DFT results

With DFT (PBEsol), we obtain for trigonal Bi2O6Sr (#162) (at 6 gigapascals) a low-frequency dielectric constant of 11.4.